Calculated properties

compound & symmetry & case & theory & remark & result \\
\hline
PbSnBr$_6$ & R3 & - & PBE+D3(BJ) & - & hole effective mass (harmonic mean over directions) 1.564 m_e; Hill-averaged shear modulus G$_H$ 5.43 GPa; Young's modulus (Voigt–Reuss–Hill average) 14.10 GPa; elastic constant C$_{11}$ 21.61 GPa; elastic constant C$_{12}$ 11.30 GPa \\
MgZn$_4$S$_5$ & R3m & ε$_{biax}$ = +3% in the (0001) plane, all other strains zero & PBE+D3(BJ) & - & hole effective mass (harmonic mean over directions) 0.471 m_e \\
InPO$_4$ (indium(III) phosphate) & Cmmm & - & r²SCAN & - & hole effective mass (harmonic mean over directions) 1.535 m_e \\
SrC2-II & C2/c & -2% uniaxial strain along [001] & LDA & - & hole effective mass (harmonic mean over directions) 3.217 m_e \\
NaLiS2 & P63/mmc & +2.25% biaxial strain in the (0001) plane, other dimensions held & PBE & - & hole effective mass (harmonic mean over directions) 0.802 m_e; total energy per atom referenced to zero strain 4.054 meV/atom; mean biaxial stress (tension positive) 1.625 GPa \\
SrZn2P2 & P-3m1 & +4.5% shear strain between [11-20] and [0001] & LDA & - & hole effective mass (harmonic mean over directions) 0.219 m_e; total energy per atom referenced to zero strain 5.222 meV/atom; stress in shear 1.923 GPa \\
TiSiO4 & P-6m2 & - & r²SCAN & doubtful & hole effective mass (harmonic mean over directions) 1.716 m_e \\
CsNaSn$_2$Cl$_6$ & P4/mmm & - & PBEsol & - & hole effective mass (harmonic mean over directions) 0.062 m_e \\
W2MoO9 & Cmmm & +1.5% uniaxial strain along [001] & PBEsol & doubtful: the gap is so narrow that the bands may be inverted & hole effective mass (harmonic mean over directions) 1.887 m_e \\
InS (indium monosulfide) & C2/m & biaxially strained by +1% in the (001) plane & WC & - & hole effective mass (harmonic mean over directions) 0.286 m_e \\
TiWO$_5$ & Pmc2$_1$ & +0.75% shear, axes [001] and [010] & PBE & doubtful: the cell may not be fully relaxed & hole effective mass (harmonic mean over directions) 1.739 m_e \\
tetragonal BaO2 & I4/mmm & +3% uniaxial strain along [110] & PBEsol & doubtful & hole effective mass (harmonic mean over directions) 2.845 m_e \\
RbLiS$_2$ & P3m1 & - & PBE & - & hole effective mass (harmonic mean over directions) 1.456 m_e \\
HfZr$_2$TiO$_8$ & Pm & - & PBE & - & hole effective mass (harmonic mean over directions) 2.991 m_e \\
Ba$_3$CdV$_2$O$_9$ & P$\bar{3}$m1 & with the lattice vectors of Ba$_3$CdTa$_2$O$_9$ & PBE & doubtful & hole effective mass (harmonic mean over directions) 1.460 m_e \\
Ga$_4$AlAsPSb$_3$ & Cm & [001] axis strained uniaxially by -3% & PBE & - & hole effective mass (harmonic mean over directions) 0.284 m_e; total energy per atom referenced to zero strain 7.974 meV/atom; axial stress under uniaxial loading (tensile positive) -3.169 GPa \\
GaB$_3$N$_2$P$_2$ & P3m1 & - & rev-vdW-DF2 & - & hole effective mass (harmonic mean over directions) 1.112 m_e \\
Hf$_3$ZrO$_8$ & P2/m & - & PBEsol & - & hole effective mass (harmonic mean over directions) 1.944 m_e \\
Cd$_3$MnTe$_4$ & Pmm2 & biaxially strained by +4.5% in the (001) plane & LDA & - & hole effective mass (harmonic mean over directions) 0.212 m_e; highest spin magnetic moment among all atomic sites 4.363 μ_B \\
Al$_6$PAs$_5$ & P3m1 & - & PBEsol & - & hole effective mass (harmonic mean over directions) 0.259 m_e; Hill-averaged shear modulus G$_H$ 40.51 GPa; Young's modulus (Voigt–Reuss–Hill average) 102.9 GPa; elastic constant C$_{11}$ 136.6 GPa; elastic constant C$_{12}$ 47.99 GPa \\
In$_2$AlN$_3$ & P3m1 & - & PBEsol+D3 & - & hole effective mass (harmonic mean over directions) 0.244 m_e \\
InGa2AlO6 & Cm & at 6 GPa & PBE & doubtful & hole effective mass (harmonic mean over directions) 1.520 m_e \\
MoSTe & R3m & at 2 GPa & PBE+D2 & - & hole effective mass (harmonic mean over directions) 0.812 m_e \\
InGaPAs & P3m1 & uniaxial strain ∥ [0001]: -3%, transverse dimensions constant & PBEsol & doubtful: the gap is so narrow that the bands may be inverted & hole effective mass (harmonic mean over directions) 0.130 m_e \\
Ge2HfTiO6 & I4mm & at 6 GPa & r²SCAN & - & hole effective mass (harmonic mean over directions) 0.628 m_e \\
Ga$_3$AlAs$_4$ & R3m & - & PBEsol & - & hole effective mass (harmonic mean over directions) 0.100 m_e \\
Y2Ni2BiSb & R3m & - & LAK & - & hole effective mass (harmonic mean over directions) 0.223 m_e \\
Al$_4$SbAs$_3$ & P$\bar{4}$3m & [001] axis strained uniaxially by -1.5% & PBE & - & hole effective mass (harmonic mean over directions) 0.191 m_e; total energy per atom referenced to zero strain 1.163 meV/atom; axial stress under uniaxial loading (tensile positive) -0.963 GPa \\
AsI3 & R-3 & - & rev-vdW-DF2 & - & hole effective mass (harmonic mean over directions) 0.952 m_e \\
WO$_3$ (tungstic oxide) & Cmcm & biaxially strained by +0.8% in the (010) plane & PBE & doubtful & hole effective mass (harmonic mean over directions) 1.691 m_e \\
GeZn$_5$O$_6$ & P3m1 & - & LDA & - & hole effective mass (harmonic mean over directions) 3.077 m_e \\
Ga$_6$Te$_2$Se$_3$S & Cm & - & PBE+D3 & - & hole effective mass (harmonic mean over directions) 0.302 m_e \\